We ran HSE on CdIn2GeAs4 (space group I-42m) (on the lattice of CdIn2SiAs4) and found that its calculated smallest direct gap is 0.569 eV.
When LaPdGa intermetallic (space group Imm2) is calculated with GGA-PBEsol, the volume is 21 Å³/atom.
We ran DFT-LDA on hafnium molybdenum nitride (HfMoN) (space group P4/nmm) and found that its density of states within about 0.2 eV of the Fermi level is 0.393 states/eV per atom.
We ran SCAN+rVV10 on MgTiPt2 intermetallic (space group P4/mmm) and found that its density of states within about 0.2 eV of the Fermi level is 0.327 states/eV per atom, its spin polarisation near the Fermi level is 28.43 % and its largest spin moment on one atom is 0.475 μB.
When BaSr3SbBr5 (space group Imm2) (under biaxial strain of -2.4% in the (010) plane, other dimensions fixed) is calculated with r²SCAN, the static dielectric constant is 8.
When Ta4Al3GaB4 (space group Cm) is calculated with r²SCAN, the formation energy is -0.5 eV/atom.
When ordered Ge0.75Si0.25 (space group R3m) ((0001)-plane biaxial strain: -1%) is calculated with DFT-LDA, the volume is 22 Å³/atom.
When titanium(IV) nitride (space group C2/m) is calculated with MGGAC, the electron effective mass is 0.70 m_e.